Simulation summary

Crystal; Space group; Method; Calculated energy gap [eV]
AgBi6Zr6S19Cl5; P21/m; DFT-HSE06; 1.68
La4FeAl3O12; R-3c; r2SCAN+U; 2.83